{"compound": "CsK₂P", "space_group": "Fm3̄m", "method": "AFQMC on cohesion (with the RPA's size correction)", "E_coh (AFQMC) [eV per atom]": 1.77, "relative correlation contribution to the cohesive energy [%]": 67}
{"compound": "CsScF₄", "space_group": "P4/mmm", "method": "r²SCAN", "volumetric mass density [g/cm³]": 3.78, "cohesive energy per atom [eV per atom]": 5.26}